DFT results

compound  symmetry  theory  remark  enthalpy of formation [eV atom⁻¹]
Lu$_2$AsO$_2$  I4/mmm, no. 139  HSE  doubtful: it includes the strain energy of another functional's geometry  -2.8
ordered Au$_3$Ta$_{0.5}$Nb$_{0.5}$S$_4$  P-4m2, no. 115  BLYP  -  -0.4